{"compound": "bare InP (110) substrate", "system": "surface P atom (bonded to 3 In, and to Si of the adsorbate; 0.4 Å below the adsorbate-free surface's top heavy atom) beside reacted SiHCl3 (split into Cl2HSi (on P) and Cl (on In)), at a coverage of 0.68/nm²", "method": "r2SCAN ΔSCF on r2SCAN+rVV10 geometries", "remark": "its lab check passed, but had no case like this; other products may be lower", "P 2p3/2 core-level binding energy (CLBE, from the surface's pre-adsorption vacuum level, aligned to one measured peak) [eV]": 134.03, "ΔBE(P 2p3/2) vs. the substrate peak [eV]": 0.71, "initial-state part of BE(P 2p3/2) − BE(substrate P 2p3/2) [eV]": 0.34, "final-state contribution to the P 2p3/2 core-level shift relative to the substrate peak [eV]": 0.37}